Calculated properties

Calculations on a B interstitial in Co3Ni (P6_3/mmc, No. 194) with r2SCAN meta-GGA yield a binding energy of one added B atom of -0.93 eV, a volume that one added B atom takes up of 9.2 Å³ and a change of the cell's net moment with one B atom added of 0.55 μB. With r²SCAN+rVV10, we obtain for AgGe2As3 (Cc) a net moment of 0.00 μB/atom.